NaPbIrH6 [F-43m], antimony replacing lead (Sb(Pb)), on 1 of 4 sublattice sites / v2-sregTM / cell spin magnetic moment: 0.997 Bohr magnetons / maximum atom-resolved spin moment: 0.257 Bohr magnetons
Cs4TeSeO8 [Cmmm] / GGA-PBEsol / electron effective mass: 0.63 m₀